Computed values

reaction Sc(acac)3* → Sc(CH3C(O)CHC(CH2)O)(acac)2* + H* on Al/Sc-terminated Al3Sc(111) precovered with 6.9 H per nm², 2.03 nm² cell, acac: acetylacetonate
functional: harmonic transition-state theory on optB88-vdW//rev-vdW-DF2
remark: the same calculation in rev-vdW-DF2 missed its lab check on clean surfaces' barriers; the search may have missed a lower arrangement of the layer; may be too fast, as any rise to the separated fragments isn't counted
log10 of the forward rate constant in s⁻¹ (200 °C): 2.6
log10 of the forward rate constant in s⁻¹ (300 °C): 4.1
log10 of the forward rate constant in s⁻¹ (400 °C): 5.2

dissociation of adsorbed RuOF4 into adsorbed RuOF3 and F on CO-precovered Ru(0001) (7.9 CO per nm²), 1.02 nm² cell
functional: harmonic transition-state theory on rev-vdW-DF2
remark: this method missed its lab check on clean surfaces' barriers; may be too fast, as any rise to the separated fragments isn't counted
log10 of the forward rate constant in s⁻¹ (200 °C): 10.4
log10 of the forward rate constant in s⁻¹ (300 °C): 10.9
log10 of the forward rate constant in s⁻¹ (400 °C): 11.3
log10 of the reaction probability per collision from the gas (300 °C, if the layer doesn't block it): 0.0

reaction Rh(C2H4)2(acac)* → Rh(C2H4)2* + acac* on Rh(111) precovered with 10.2 H per nm², 1.57 nm² cell, acac: acetylacetonate
functional: harmonic transition-state theory on r2SCAN+rVV10//rev-vdW-DF2
remark: the same calculation in rev-vdW-DF2 missed its lab check on clean surfaces' barriers; the slab's lower magnetic state isn't used; may be too fast, as any rise to the separated fragments isn't counted
log10 of the forward rate constant in s⁻¹ (200 °C): 7.7
log10 of the forward rate constant in s⁻¹ (300 °C): 8.8
log10 of the forward rate constant in s⁻¹ (400 °C): 9.5

CH3CCHC* → CH2CCHC* + H* on Ir(100)
functional: harmonic transition-state theory on RPBE//rev-vdW-DF2
log10 of the forward rate constant in s⁻¹ (200 °C): 4.9
log10 of the forward rate constant in s⁻¹ (300 °C): 6.3
log10 of the forward rate constant in s⁻¹ (400 °C): 7.2
log10 of the backward rate constant in s⁻¹ (300 °C, per site at unit coverages): 5.8

decomposition of surface-bound MoO2I2 to surface-bound MoOI2 and O on Mo(110) with 5.3 coadsorbed I atoms per nm², 1.12 nm² cell
functional: harmonic transition-state theory on r2SCAN+rVV10//rev-vdW-DF2
remark: the same calculation in rev-vdW-DF2 missed its lab check on clean surfaces' barriers; the layer rearranges into a higher form than its reference, and a lower one may exist; the barrier may be too high, as the path starts above the reactants' lowest state; may be too fast, as any rise to the separated fragments isn't counted
log10 of the forward rate constant in s⁻¹ (200 °C): 1.3
log10 of the forward rate constant in s⁻¹ (300 °C): 3.3
log10 of the forward rate constant in s⁻¹ (400 °C): 4.7

surface reaction Ta(CH3)3(NH2)Cl2(a) → Ta(CH3)3(NH)Cl2(a) + H(a) on the N termination of ε-TaN(10-11)
functional: harmonic transition-state theory on RPBE//rev-vdW-DF2
remark: a bond is so stretched that an adsorbate may be little more than its pieces; a pose with a barely broken bond is lower
log10 of the forward rate constant in s⁻¹ (200 °C): -7.1
log10 of the forward rate constant in s⁻¹ (300 °C): -3.5
log10 of the forward rate constant in s⁻¹ (400 °C): -0.9

scission of surface-bound SiClCH2CHCH2 into surface-bound CH2CHCH2 and SiCl on the Co/Si termination of CoSi2(110)
functional: harmonic transition-state theory on RPBE//rev-vdW-DF2
remark: the surface itself rearranges
log10 of the forward rate constant in s⁻¹ (200 °C): 1.8
log10 of the forward rate constant in s⁻¹ (300 °C): 3.8
log10 of the forward rate constant in s⁻¹ (400 °C): 5.3

dissociation of adsorbed SiICH3 into adsorbed SiCH3 and I on the Si/Ti-terminated Ti5Si3(0001) surface
functional: harmonic transition-state theory on r2SCAN+rVV10//rev-vdW-DF2
remark: the same calculation in rev-vdW-DF2 missed its lab check on barriers; run without spin, with rev-vdW-DF2's change with spin added; the program warned about an electronic state; the saddle is mainly another motion than the bond's breaking
log10 of the forward rate constant in s⁻¹ (200 °C): 4.6
log10 of the forward rate constant in s⁻¹ (300 °C): 6.0
log10 of the forward rate constant in s⁻¹ (400 °C): 7.0
log10 of the backward rate constant in s⁻¹ (300 °C, per site at unit coverages): -4.2

reaction Al(CH3CH(CH2)CH3)3* → Al(CH3CH(CH2)CH3)2* + CH3CH(CH2)CH3* on Al-terminated RuAl(100) precovered with 1.2 chd per nm², 1.61 nm² cell, chd: 1,3-cyclohexadiene
functional: harmonic transition-state theory on rev-vdW-DF2
remark: this method missed its lab check on clean surfaces' barriers; the path may rise further; only an estimate, as no saddle converged; may be too fast, as any rise to the separated fragments isn't counted
log10 of the forward rate constant in s⁻¹ (200 °C): 10.8
log10 of the forward rate constant in s⁻¹ (300 °C): 11.0
log10 of the forward rate constant in s⁻¹ (400 °C): 11.1

the reaction Ti(N(CH3)2)2(NH)Cl* → Ti(N(CH3)2)2(HCl)N* on N/Ti-terminated TiN(100)
functional: harmonic transition-state theory on RPBE//rev-vdW-DF2
remark: probably too high; no saddle, and the path may rise further
log10 of the forward rate constant in s⁻¹ (200 °C): -7.6
log10 of the forward rate constant in s⁻¹ (300 °C): -3.5
log10 of the forward rate constant in s⁻¹ (400 °C): -0.6

AlCl(ads) → Al(ads) + Cl(ads) on NiAl(100) (Al termination)
functional: harmonic transition-state theory on rev-vdW-DF2
remark: this method missed its lab check on barriers
log10 of the forward rate constant in s⁻¹ (200 °C): 7.3
log10 of the forward rate constant in s⁻¹ (300 °C): 8.2
log10 of the forward rate constant in s⁻¹ (400 °C): 8.8
log10 of the backward rate constant in s⁻¹ (300 °C, per site at unit coverages): 5.9
log10 of the reaction probability per collision from the gas (300 °C): 0.0

reaction Cu(dmap)2* → Cu(CH3N(CH3)CH2C(CH3)O)(dmap)* + H* on Al/Cu-terminated θ-CuAl2(101), dmap: 1-dimethylamino-2-propoxide
functional: harmonic transition-state theory on RPBE//rev-vdW-DF2
remark: a bond is so stretched that an adsorbate may be little more than its pieces; the barrier may be far too high, as the path may not begin at the reactant's lowest pose; it probably has a faster way to split
log10 of the forward rate constant in s⁻¹ (200 °C): -1.3
log10 of the forward rate constant in s⁻¹ (300 °C): 1.3
log10 of the forward rate constant in s⁻¹ (400 °C): 3.2
log10 of the backward rate constant in s⁻¹ (300 °C, per site at unit coverages): 11.8